First-principles data

r2SCAN's bands fitted to HSE06's (with spin-orbit coupling) predicts that Be2GeSiP4 in I-4 has an input bandgap (HSE06+SOC) of 1.55 eV.
DFT-r2SCAN gives Hg2PbO4 in C2/m an a-axis lattice thermal conductivity at 300 K (r2SCAN, phonon BTE) of 10.39 W/(m K), a κph(300 K) parallel to b from the Peierls–Boltzmann equation at the r²SCAN level of 5.74 W/(m K), a phonon thermal conductivity along the c axis at 300 K from r2SCAN Boltzmann transport calculations of 4.70 W/(m K), a mean free path above which phonons carry half of the heat at 300 K (Boltzmann transport, r²SCAN) of 35.4 nm, an average LTC at 300 K excluding isotope scattering, from r2SCAN Boltzmann transport calculations of 6.59 W/(m K) and a relative weight of four-phonon processes in the scattering of heat-conducting phonons at 300 K (r2SCAN Boltzmann transport) of 9.9 %.
HSE06+D3 gives SnHgS3 in P21/m a theoretical min. direct gap of 1.34 eV, a volumetric mass density of 6.07 g/cm³ and an energy relative to competing phases of 37 meV atom⁻¹.
r2SCAN+rVV10 gives WC-type ZrSe in P-6m2 a volumetric mass density of 7.09 g/cm³, an energy relative to competing phases of -154 meV atom⁻¹, an E_coh per atom of 5.93 eV per atom and a density of states at the Fermi level of 0.08 per eV per atom.